Simulation summary

amorphous 3:2:1 indium-gallium-zinc oxide, O atom (bonded to 2 In and 2 Ga; to 2 In and 1 Ga without the defect; 2.86 Å from the defect) at an O vacancy holding one H (charge -1; as H on metal; the missing O was bonded to 2 In, 1 Ga and 1 Zn; nearest metals Zn at 1.8 Å, Ga at 2.0 Å, In at 2.2 Å, In at 2.6 Å and In at 3.3 Å) by LAK on r2SCAN geometries (remark: such values missed their lab check; a learned potential made the glass; it may ionize in a larger cell; metals trap two of the electrons, and in HSE06 such forms are almost never as stable as charge +1; includes a lasting rearrangement of the glass) -> C_Q (e²qQ/h) of ¹⁷O 2.97 MHz
indium zinc oxide (amorphous, 1 In per 3 Zn), O atom (bonded to 1 In and 3 Zn; 3.24 Å from the defect) at an O vacancy (charge 0; the missing O was bonded to 4 Zn; nearest metals Zn at 1.6 Å, Zn at 1.8 Å, Zn at 1.9 Å, Zn at 2.1 Å and Zn at 3.5 Å) by HSE06 on r2SCAN geometries (remark: such values missed their lab check; a learned potential made the glass) -> C_Q (e²qQ/h) of ¹⁷O 2.70 MHz
indium gallium oxide (amorphous, 1 In per 2 Ga), O atom (bonded to 1 In and 2 Ga at 1.85 to 2.22 Å), defect-free, quenched sample 4 by LAK on r2SCAN geometries (remark: such values missed their lab check; a learned potential made the glass) -> C_Q (e²qQ/h) of ¹⁷O 5.34 MHz
amorphous 2:3:1 indium-gallium-zinc oxide, O atom (bonded to 3 Ga; 3.39 Å from the defect) at an O vacancy (charge 0; the missing O was bonded to 1 In, 1 Ga and 1 Zn; nearest metals In at 1.8 Å, Ga at 2.0 Å, Zn at 2.2 Å, In at 3.3 Å and In at 3.5 Å) by LAK on r2SCAN geometries (remark: such values missed their lab check; a learned potential made the glass; includes a lasting rearrangement of the glass) -> C_Q (e²qQ/h) of ¹⁷O 5.75 MHz
amorphous 1:4:1 indium-gallium-zinc oxide, O atom (bonded to 3 Ga; 2.85 Å from the defect) (the lower in coupling of 2 such) at an O vacancy holding one H (charge +1; as H on metal; the missing O was bonded to 3 Ga; nearest metals Ga at 1.7 Å, Ga at 1.9 Å, Ga at 2.4 Å, Ga at 3.6 Å and Ga at 3.8 Å) by LAK on r2SCAN geometries (remark: such values missed their lab check; a learned potential made the glass) -> C_Q (e²qQ/h) of ¹⁷O 3.38 MHz
amorphous 5:1:6 indium-gallium-zinc oxide, O atom (bonded to 4 Zn at 1.94 to 2.00 Å), defect-free, quenched sample 6 by r2SCAN with semicore states (remark: such values missed their lab check; a learned potential made the glass) -> C_Q (e²qQ/h) of ¹⁷O -1.99 MHz
amorphous 1:1:4 indium-gallium-zinc oxide, O atom (bonded to 1 In and 3 Zn; 3.80 Å from the defect) at an O vacancy (charge 0; the missing O was bonded to 2 In and 2 Zn; nearest metals In at 1.5 Å, Zn at 1.8 Å, Zn at 2.2 Å, Ga at 3.0 Å and In at 3.1 Å) by r2SCAN meta-GGA (remark: such values missed their lab check; a learned potential made the glass) -> C_Q (e²qQ/h) of ¹⁷O 2.60 MHz, asymmetry parameter of the nuclear quadrupole interaction 0.30
gallium zinc oxide (amorphous, 5 Ga per 1 Zn), O atom (bonded to 3 Ga; 3.09 Å from the defect) at interstitial H (charge +1; as a hydroxyl; nearest metals Ga at 2.4 Å, Ga at 2.5 Å, Ga at 2.9 Å, Ga at 3.1 Å and Zn at 3.3 Å) by r2SCAN meta-GGA (remark: such values missed their lab check; a learned potential made the glass) -> C_Q (e²qQ/h) of ¹⁷O 6.22 MHz, asymmetry parameter of the nuclear quadrupole interaction 0.20
amorphous In-Ga oxide (In:Ga = 1:1), O atom (bonded to 2 In and 1 Ga; 3.95 Å from the defect) at an O vacancy holding one H (charge -1; as H on metal; the missing O was bonded to 2 In and 2 Ga; nearest metals Ga at 1.9 Å, In at 2.1 Å, In at 2.2 Å, Ga at 2.3 Å and Ga at 3.6 Å) by HSE06 on r2SCAN geometries (remark: such values missed their lab check; a learned potential made the glass; metals trap two of the electrons, and in HSE06 such forms are almost never as stable as charge +1) -> C_Q (e²qQ/h) of ¹⁷O 3.57 MHz
amorphous In-Ga oxide (In:Ga = 1:5), O atom (bonded to 1 In and 2 Ga; 2.77 Å from the defect) at an O vacancy (charge +2; the missing O was bonded to 3 Ga; nearest metals Ga at 1.6 Å, Ga at 2.0 Å, Ga at 2.1 Å, In at 2.9 Å and Ga at 3.6 Å) by r2SCAN meta-GGA (remark: such values missed their lab check; a learned potential made the glass) -> C_Q (e²qQ/h) of ¹⁷O 5.78 MHz, asymmetry parameter of the nuclear quadrupole interaction 0.48
indium gallium oxide (amorphous, 3 In per 1 Ga), O atom (bonded to 4 In; to 5 In without the defect; 2.83 Å from the defect) at an O vacancy (charge 0; the missing O was bonded to 3 In and 1 Ga; nearest metals Ga at 1.6 Å, In at 2.0 Å, In at 2.3 Å, In at 2.7 Å and Ga at 3.4 Å) by r2SCAN meta-GGA (remark: such values missed their lab check; a learned potential made the glass; it may ionize in a larger cell) -> C_Q (e²qQ/h) of ¹⁷O -1.94 MHz, asymmetry parameter of the nuclear quadrupole interaction 0.22
amorphous In-Zn oxide (In:Zn = 1:2), O atom (bonded to 2 In and 2 Zn; 2.85 Å from the defect) at interstitial H (charge +1; as a hydroxyl; nearest metals Zn at 2.4 Å, Zn at 2.5 Å, In at 2.7 Å, In at 2.7 Å and Zn at 3.0 Å) by LAK on r2SCAN geometries (remark: such values missed their lab check; a learned potential made the glass) -> C_Q (e²qQ/h) of ¹⁷O 2.46 MHz
gallium zinc oxide (amorphous, 1 Ga per 5 Zn), O atom (bonded to 2 Ga and 1 Zn; 2.73 Å from the defect) at interstitial H (charge -1; as a hydroxyl; nearest metals Zn at 2.4 Å, Zn at 2.4 Å, Zn at 2.5 Å, Ga at 2.6 Å and Zn at 2.8 Å) by LAK on r2SCAN geometries (remark: such values missed their lab check; a learned potential made the glass; metals trap two of the electrons, and in HSE06 such forms are almost never as stable as charge +1) -> C_Q (e²qQ/h) of ¹⁷O 4.96 MHz
amorphous InGaZnO4 generated with a cooling rate of 270 K/ps, O atom (of a hydroxyl; neighbours In at 2.15 Å (which has 5 O), Zn at 2.30 Å (5 O), In at 2.42 Å (5 O); H at 0.974 Å; 0.97 Å from the defect) at interstitial H (charge +1; as a hydroxyl; nearest metals Zn at 2.6 Å, In at 2.6 Å, In at 2.7 Å, Zn at 2.9 Å and Ga at 3.2 Å) by HSE06 on r2SCAN geometries (remark: such values missed their lab check; a learned potential made the glass; includes a lasting rearrangement of the glass; the sign means little, as η is near 1) -> C_Q (e²qQ/h) of ¹⁷O 5.73 MHz, asymmetry parameter of the nuclear quadrupole interaction 0.97
amorphous Ga-Zn oxide (Ga:Zn = 1:2), O atom (bonded to 1 Ga and 3 Zn; 2.93 Å from the defect) at interstitial H (charge -1; as H on metal; nearest metals Ga at 1.6 Å, Ga at 2.4 Å, Zn at 3.0 Å, Zn at 3.2 Å and Zn at 3.3 Å) by HSE06 on r2SCAN geometries (remark: such values missed their lab check; a learned potential made the glass; usually not the lowest form at this charge; includes a lasting rearrangement of the glass) -> C_Q (e²qQ/h) of ¹⁷O -1.40 MHz
amorphous In-Zn oxide (In:Zn = 2:1), O atom (bonded to 2 In and 2 Zn; 3.27 Å from the defect) at interstitial H (charge -1; as H on metal; nearest metals Zn at 1.7 Å, In at 2.0 Å, Zn at 2.5 Å, In at 3.1 Å and In at 3.3 Å) by HSE06 on r2SCAN geometries (remark: such values missed their lab check; a learned potential made the glass; usually not the lowest form at this charge; includes a lasting rearrangement of the glass; the sign means little, as η is near 1) -> C_Q (e²qQ/h) of ¹⁷O 1.52 MHz